DFT results

r²SCAN predicts that a substitutional silver impurity (Ag_Ge) (site 1 of 2) in Ge (germanium) (P6_3/mmc, hexagonal) (on 1 of 36 sublattice sites) has a near-Fermi-level density of states (DOS, window half-width ≈ 0.4 eV) of 0.432 states/eV per atom.
GGA-PBEsol predicts that a (010)-oriented ordered Si1.5Ge0.5C surface (Cc, monoclinic) (15.2 Å slab) has a surface energy of 1.50 J m⁻².
GGA-PBEsol gives face-centered cubic sodium a near-Fermi-level density of states (DOS, window half-width ≈ 0.4 eV) of 0.501 states/eV per atom.
GGA-PBE predicts that a (11-20)-oriented ordered Ga0.25Al0.75Sb surface (R3m, rhombohedral) (6.6 Å slab) has an electron affinity χ of 4.76 eV.
GGA-PBE predicts that a neutral rhenium-site vacancy (V_Re) in Li2IrReO6 (R-3, rhombohedral) (40 atoms per supercell) has an average outward relaxation of the first-neighbor shell around the defect of 0.184 Å and a max. displacement of host atoms of 0.846 Å.
optB88-vdW gives a substitutional tantalum impurity at the tungsten site (Ta_W) (next to 5 S and 1 Se) in W3S5Se (Cm, monoclinic) (on 1 of 9 sublattice sites) a calculated widest DOS gap near the Fermi level EF of 0.877 eV and a calculated ε(lowest unoccupied) − ε(highest occupied) of 0.000 eV.
r²SCAN predicts that a (001)-oriented B1 zirconium nitride surface (6.8 Å slab) has a surface energy of 1.57 J m⁻².
GGA-PBE gives Hg substituting for Tl in Tl2SiF6 (Fm-3m) (1 in 8) a total spin magnetic moment of the cell of 1 μB and a maximum local spin moment of 0.851 μB.
rev-vdW-DF2 gives a 2D sheet of GeH (germanium monohydride) an ionization energy of 4.51 eV.
GGA-PBEsol gives a (10-10)-oriented ordered Zr0.5Ti0.5N surface (R-3m, rhombohedral) (4.5 Å slab) a work function of 3.48 eV.
GGA-PBE gives Au3MgZn2 (P-3m1, trigonal) a calculated band gap Eg of 0.00 eV.
LDA predicts that a (11-20)-oriented ordered ZnSe0.5Te0.5 surface (P3m1, trigonal) (8.2 Å slab) has a surface energy of 0.37 J m⁻².
GGA-PBEsol predicts that the (100) surface of Ga2AlAs3 (Imm2) (6.0 Å film) has an ionization energy of 5.15 eV.
GGA-PBEsol predicts that As substituting for Si (site 2 of 4) in Zr2TiPtSi4 (Pm) (under -2% of biaxial strain in the (001) plane (on the ordered crystal's own axes), 25% As) has a lattice parameter a of 4.985 Å, a unit-cell parameter b of 3.655 Å, a c-axis lattice parameter of 7.357 Å, an average nearest-neighbor distance at the 9-coordinate dopant site of 2.849 Å and a ΔV/V (per-atom volumes) of 4.125 %.
LDA predicts that a substitutional arsenic impurity at the tellurium site (As_Te) (site 1 of 2) in MoSeTe (Pmn2_1, orthorhombic) (As doping level: 25%) has a near-Fermi-level density of states (DOS, window half-width ≈ 0.4 eV) of 0.366 states/eV per atom.
LDA predicts that the (110) surface of Ni3Ga2Sb2 (C2/m) (10.9 Å film) (remark: doubtful: it includes the strain energy of another functional's geometry) has a surface energy of 1.29 J m⁻².
GGA-PBEsol gives a (100) film of BiAs (about 11 Å thick, with P for the outermost As) a mean nearest-neighbor separation of 2.664 Å, a thickness between the outermost atoms of 8.885 Å and a nearest-neighbor distance between a substituted site and the rest of the film of 2.532 Å.
GGA-PBEsol gives the (010) surface of ottemannite Sn2S3 (Pnma) (7.6 Å film) a mean nearest-neighbor separation of 2.447 Å, a height difference between the highest and lowest nuclei in the film of 6.918 Å and a minimum nearest-neighbour distance of 2.359 Å.
GGA-PBEsol predicts that Al2GaAs3 (I-4m2) has a calculated lowest direct bandgap of 1.210 eV.
MACE-MPA-0+D3(BJ) (machine-learned potential) gives Fe substituting for Ir in IrSi (P213) (1 in 16) a substitution energy of 0.20 eV.
PET-OMat-S (machine-learned potential) gives HfTiB2 (Pmn21) a minimum optical phonon frequency ω_min at the Γ point (imaginary modes negative) of 138.8 cm^-1.
r²SCAN gives CrGe2SeS2 (Immm) a cell volume per atom of 19.3 Å³ per atom.
HSEsol predicts that CsAlH4 (cesium aluminum hydride) (Pnma, orthorhombic) has a calculated widest DOS gap near the Fermi level EF of 6.037 eV and a calculated ε(lowest unoccupied) − ε(highest occupied) of 6.037 eV.
PBE+D3(BJ) predicts that ordered BiBr0.5I2.5 (Cm, monoclinic) has an electron effective mass of 0.39 m_e.
GGA-PBE predicts that the (001) surface of rock-salt CaO (Fm-3m) (9.7 Å film) has an ionization energy of 4.04 eV.
LDA gives Os2P2NCl (Pc) a calculated lowest direct bandgap of 0.492 eV.
SevenNet-0 (machine-learned potential) predicts that Mg3CdSnSiO8 (R3m, rhombohedral) has a VRH shear modulus G of 52.27 GPa, an isotropic Young's modulus in the Voigt–Reuss–Hill (VRH) scheme of 139.0 GPa, a highest phonon frequency at q = 0 for the cell used in the calculation of 729.8 cm^-1 and an excess enthalpy over a mechanical mixture of F-43m Mg4SnSiO8 and F-43m Cd4SnSiO8 of 28.94 meV/atom.
GGA-PBE gives a (11-20) surface slab of ordered GaP0.5Sb0.5 (film thickness ~8 Å, {110}-oriented with respect to the parent cubic axes, As in place of the outermost Sb) an electron affinity χ of 4.04 eV.
GGA-PBE gives a (0001)-oriented D019 Ti3Sn surface (9.4 Å slab) a work function of 4.31 eV.
GGA-PBE predicts that a (010)-oriented PtNiSi2 surface (Pmn2_1, orthorhombic) (10.7 Å slab) has a work function of 4.84 eV.
LAK gives BaSrZrRuO6 (F-43m) (remark: doubtful: it includes the strain energy of another functional's geometry) an E_f of -2.87 eV/atom.
GGA-PBEsol predicts that TiRu2 (I41/amd) has a near-Fermi-level density of states (DOS, window half-width ≈ 0.4 eV) of 1.086 states/eV per atom.